Computed values

Crystal	Symmetry	Case	Theory	Remark	Result
monoclinic zirconium dioxide	-	pair made of zirconium-site lanthanum and an oxygen vacancy defect, charge +2, spin 1/2, on the O site with 3 Zr at a mean 2.09 Å, about C1 symmetry, nucleus: Zr with 6 O at 1.98 to 2.15 Å, 2.15 Å from the atom with the most spin	DD-PBE0 on HSE06 geometries	the isotropic part is numerically unsure by about 3 MHz; the isotropic part lacks core polarization	isotropic ⁹¹Zr hyperfine coupling a 11.3 MHz
an O vacancy with added H near the interface of Al2O3 on As-terminated GaAs(001)	-	1.8 Å into the amorphous Al2O3 from interface 1, the upper As-terminated (001) face of GaAs against Al2O3	HSE06 hybrid DFT	one site in one model	net spin moment (charge state -1) 0.00 μB; length of the H atom's shortest bond, to Al (charge state -1) 1.664 Å; intrinsic atomic orbital (IAO) charge of the H atom (charge state -1) -0.24 e
hydroxyl-covered monoclinic HfO2(-111) with OH densities of 2.3 nm⁻² (terminal) and 2.3 nm⁻² (bridging)	-	surface Hf atom (bonded to 6 O, and to Si of the adsorbate; 1.8 Å below the adsorbate-free surface's top heavy atom) beside intact adsorbed SiF2, surface concentration Γ = 0.76 nm⁻²	PBEsol ΔSCF on r²SCAN+rVV10 geometries	its lab check passed, but had no case like this; less sure for a transition metal in a compound	core-level Hf 4f7/2 binding-energy shift (relative to the substrate's own line) -0.12 eV
amorphous HfO2 film on amorphous InGaZn4O7	-	Hf atom (bonded to 7 O at 2.00 to 2.31 Å; 2.4 Å from the defect's centre; 1.4 Å into the amorphous HfO2 from the interface) at an O vacancy with added 2 H (charge +4; 0.5 Å into the amorphous InGaZn4O7 from the interface) in a stack	PBEsol ΔSCF on HSE06 geometries	atoms' shifts narrowly missed their lab check; one small model of the interface; includes a wider rearrangement of the stack; an unsure alignment; atoms move off their sites; the passivant doesn't stay bonded at the defect; the defect has rebonded away from its first site; the frozen core made Hf's shifts 21% too large in test molecules	core-level Hf 4f binding-energy shift (relative to the same atom without the defect) 0.55 eV; initial-state part of the Hf 4f shift (relative to the same atom without the defect) 0.62 eV; final-state (screening) part of the Hf 4f shift (relative to the same atom without the defect) -0.07 eV
bare (111)-oriented Ir	-	band of the Hf-Cl stretch of Cl bonded to Hf (2 modes per cell) at the reacting site after the step HfCl4 → HfCl3* + Cl*, cell area 1.0 nm²	DFT (PBEsol)	not checked against measurements; the product may have lower forms	infrared intensity (per cell, field normal to the surface) 23 km/mol
intermediate local minimum on the potential energy surface of the gas-phase protolysis Pt(OH)F5 + H2O → Pt(OH)2F4 + HF	-	triplet, whose only reacting bonds are the old Pt-F and the new H-F	PW6B95-D3(BJ)//ωB97X-D3(BJ)	not checked against measurements; strong spin-orbit coupling is left out	enthalpy at 298 K relative to the separated reactants 27.4 kJ/mol
gas-phase ligand exchange Ru(acac)2(CO)2 + Al(CH3)2Cl → Ru(acac)Cl(CO)2 + Al(acac)(CH3)2	-	acac: acetylacetonate	ωB97M-V//ωB97X-D3(BJ)	not checked against measurements	transition-state enthalpy at 298 K (relative to the separated reactants, singlet path, step 2 of 2) -85.1 kJ/mol
CuInP2S6-type monolayer of CuScP2Se6	-	relaxed from polar initial geometry, dipole pointing upward	HSE06 on r²SCAN+rVV10 geometries	not checked against measurements; another form is lower than the polar one	out-of-plane 2D polarization (positive upward) 4.48 pC/m; electrostatic potential step (vacuum above minus below) 0.506 V
CaTiO3 in the perovskite structure with 1 Na and 1 Nb substituting for Ca and Ti, respectively, per 8 f.u.	-	single stress-free SQS cell, P1	r²SCAN+rVV10	not checked against measurements	share of O in the valence band edge 0.95; share of Ti in the conduction band edge 0.79; share of Nb in the conduction band edge 0.14; share of O in the conduction band edge 0.05
amorphous Ga-Zn-O with Ga:Zn = 5:1	-	O atom (bonded to 3 Ga; 3.02 Å from the defect) at an O vacancy holding two H (charge +2; as one H on metal and a hydroxyl; the missing O was bonded to 3 Ga; nearest metals Ga at 1.8 Å, Ga at 1.8 Å, Ga at 2.5 Å, Ga at 3.3 Å and Ga at 3.4 Å)	r2SCAN meta-GGA	such values missed their lab check; a learned potential made the glass	quadrupole coupling C_Q of ¹⁷O 2.95 MHz; field-gradient asymmetry η 0.59
a single Au adatom at a B step (with a triangular microfacet) of Ti(0001)	-	-	transition-state theory on RPBE with PBEsol's prefactor	the same calculation in r2SCAN+rVV10 missed its lab check on barriers; only a scale, as the barrier is under 3 kT	rate per path of hopping on the terrace (100 °C) 7.8e+10 s⁻¹; rate per path of hopping on the terrace (250 °C) 1.8e+11 s⁻¹; rate per path of hopping on the terrace (400 °C) 2.9e+11 s⁻¹
indium phosphide	F-43m	substitutional Mn on the In site at the In-core 90° Shockley partial, Burgers vector 1/6⟨112⟩, line along ⟨110⟩, glide plane (111), core structure: glide set, with the double-period reconstruction, one defect per 16.7 Å of line	r2SCAN meta-GGA	this method missed its lab check in Si	binding energy to the dislocation (positive if they attract, charge 0) 0.62 eV
Ge4SeS3	P-1	Al on Ge's site, an ordered alloy, on the 2i site with 3 S neighbours at a mean 2.44 Å, with the pure elements as reservoirs	r²SCAN+rVV10 with HSE06 band edges	not checked against measurements	formation energy with Fermi level in mid gap -0.52 eV; most stable charge with Fermi level in mid gap 0.00 e
Mn solute at the Ru(0001)∥bcc-Ta(110) CSL interface	-	interfacial solute density of one atom per 0.76 nm², 6:5 surface cells in coincidence at 19.5°, tantalum layer strained by 0.2% and -1.8%	r2SCAN meta-GGA	this method missed its lab check; an idealized interface, with no sites tried inside the Ta; the conductor would break within itself first	Rice-Wang change in the work of separation per solute atom (negative if embrittling) (solute on the Ru fracture surface) -0.51 eV; change in the work of separation per area (solute on the Ru fracture surface) -0.11 J/m²
GaP (space group F-43m) doped with 7.7×10²⁰ cm⁻³ Si occupying 3.12% of the P sublattice	-	periodically repeated neutral dopants, lattice constants fixed at the undoped r2SCAN values, no SOC	TASK on r²SCAN geometries	not checked against measurements	energy of the conduction valley at L relative to the band edge (undoped host) 0.232 eV; change on doping in the energy of the conduction valley at L relative to the band edge 0.013 eV; energy of the conduction valley at Γ relative to the band edge (undoped host) 0.797 eV; change on doping in the energy of the conduction valley at Γ relative to the band edge 0.071 eV
lone cadmium atom on a free-standing one-layer 1T-TiS2 membrane with one missing S atom in the top face	-	as-landed position, atom supplied from below	r²SCAN+rVV10	-	Bader charge of Cd 0.65 e; Hirshfeld moment of Cd 0.68 μB; net spin moment 4 μB; shortest Cd-S distance 2.70 Å